Computed values

Calculations on SiTe2 [I-42d, No. 122] (spin polarization neglected) with r2SCAN+rVV10 yield a formation energy per atom of -0.08 eV per atom.